crystal, space group, system, functional, result
D022 Al3Ta, -, under an applied pressure of 16 GPa, GGA-PBEsol, D(E) averaged from about 0.2 eV below to about 0.2 eV above E_F 0.131 states/eV per atom; directionally averaged bare plasma frequency 2.057 eV; free-carrier plasma energy in the ab plane 2.033 eV; Drude ħω_p (c-axis component) 2.105 eV; ρ × λ (directional average) 52.53 10⁻¹⁶ Ω m²; in-plane ρλ product 57.66 10⁻¹⁶ Ω m²
InSbSe2Te, -, "two-dimensional crystal, isotropic in-plane strain of +2%", PBE+D3, theoretical band gap 0.32 eV
monoclinic SeTe7V3W, Pm, (001) in-plane biaxial strain of -1%, rev-vdW-DF2, D(E) averaged from about 0.4 eV below to about 0.4 eV above E_F 0.643 states/eV per atom; strain energy per atom 1.944 meV atom⁻¹; avg. in-plane stress (+ = tension) -1.317 GPa
Na3Ag2, P4/mmm, +4.5% shear strain between [100] and [001], PET-OMAD-S (machine-learned potential), strain energy per atom 1.790 meV atom⁻¹; shear stress 0.525 GPa